First-principles data

Crystal & Symmetry & Case & Functional & Remark & Result \\
\hline
SSb$_3$Te$_2$ & #164 & neutral Te vacancy ($\mathrm{V_{Te}}$) (site 1 of 2), 48-atom simulation cell, with respect to the elemental phases & HSE06+D3(BJ) & doubtful: it includes the strain energy of another functional's geometry & E$_f$ 1.87 eV \\
cubic BaFeO$_3$ & #221 & Sb substitutional on Fe ($\mathrm{Sb_{Fe}}$), 1-in-7 replacement & LDA & doubtful: it includes the strain energy of another functional's geometry & substitution energy E$_{sub}$ 0.11 eV \\
Ca$_3$MgN & #221 & Fe substitutional on Mg ($\mathrm{Fe_{Mg}}$), 1-in-8 replacement & vdW-DF-cx & doubtful: it includes the strain energy of another functional's geometry & substitution energy E$_{sub}$ 2.25 eV \\
Bi$_2$Pd$_4$Sb$_2$Sr$_3$ & #164 & - & HSEsol & - & density of states within about 0.4 eV of the Fermi energy 0.259 states/eV per atom \\